First-principles data

Crystal & Case & Theory & Remark & Result \\
\hline
anatase-structured TiO$_2$–HfO$_2$ ordered as a (100) superlattice & 2 and 2 cation planes in turn, stress-free, space group Pmna, the ideal anatase cell's axes, single domain at 0 K and fixed strain & r2SCAN+rVV10 with PBEsol's Born charges and ε∞ & this method missed its lab check; functionals give different space groups & smallest eigenvalue of the static dielectric tensor 20.7; intermediate principal component of the diagonalized static dielectric tensor 24.1; highest principal value of the static permittivity tensor 98.0 \\
amorphous SiO2 with 4.1 OH per nm² & reaction O-H* + O-Ga(OH)2* → (O)2Ga(OH)* + H2O (condensation; following O-H* + GaMe3 → O-GaMe2* + CH4 and then O-GaMe2* + H2O → O-GaMe(OH)* + CH4 and then O-GaMe(OH)* + H2O → O-Ga(OH)2* + CH4; the grafted Ga is bonded to one O and one OH of the surface), 1.45 nm² cell & HSE06-D3(BJ)//r2SCAN+rVV10 & one patch of a glass that a learned potential made & E$_{LUMO}$ − E$_{vac}$ of the slab after reaction, with any gaseous byproduct removed -1.93 eV \\